| Crystal | Symmetry | System | Theory | Result |
|---|---|---|---|---|
| Ga3PAs2 | I-4m2, tetragonal | - | PET-OMat-S (machine-learned potential) | elastic modulus C44 50.99 GPa; ν_VRH 0.238; H_V (empirical estimate) 6.113 GPa; longitudinal wave velocity of the polycrystalline aggregate 4.990 km s⁻¹; S-wave velocity of the polycrystalline material 2.924 km s⁻¹; Debye temperature Θ_D from the average sound velocity 340.4 K |
| Ca2TiMnO6 | P4/mmm, tetragonal | - | PBEsol | atomic volume 10.8 Å^3/atom |
| ZrSe2 | - | two-dimensional crystal, +3% uniaxial strain in its plane, at right angles to a shortest lattice vector | PBE | theoretical smallest valence-to-conduction band gap at the same k-point 0.894 eV |
| orthorhombic BaTiO3 | - | -2.4% biaxial strain in the (001) plane | PBE | E(ε) − E(0) 16.41 meV atom⁻¹; avg. in-plane stress (+ = tension) -8.191 GPa |
| TiAlI6 | R3, rhombohedral | on the lattice of TiCrI6 | LDA | maximum site-projected spin moment 0.911 μB |
| BaCaZr2O6 | P4/mmm, tetragonal | started as P4/mmm (form 2) | SevenNet-0 (machine-learned potential) | atomic volume 14.9 Å^3/atom |
| GaInZr2N4 | Cmmm, orthorhombic | on the lattice of ScInZr2N4 | r2SCAN | density of states N(E) averaged over approximately E_F ± 0.2 eV 0.247 states/eV per atom |
| Li2TaNbO6 | C2, monoclinic | +3% uniaxial strain along [001] | PBE0@PBE | theoretical band gap 6.61 eV |